First-principles data

intermetallic Co4Ir3 (Immm) | r²SCAN | largest atomic moment: 2.06 μB | magnetisation: 0.00 T | size of the spin polarisation at Fermi level: 0.00 % | lead of parallel spins over the best other order: -5 meV per magnetic atom
Ba7Eu(O2)8 (Cm) | PBE0 (remark: the magnetic order is undecided) | largest atomic moment: 6.80 μB | magnetisation: 0.21 T | lead of parallel spins over the best other order: 0.0 meV per magnetic atom
Ta5VC6 (C2/m) | r²SCAN+rVV10 | largest atomic moment: 1.05 μB | magnetisation: 0.00 T | size of the spin polarisation at Fermi level: 0.00 % | lead of parallel spins over the best other order: -21 meV per magnetic atom
silver manganese bromide (AgMnBr4) (P2_1/c) | r²SCAN+rVV10 | largest atomic moment: 3.82 μB | magnetisation: 0.00 T | lead of parallel spins over the best other order: -8 meV per magnetic atom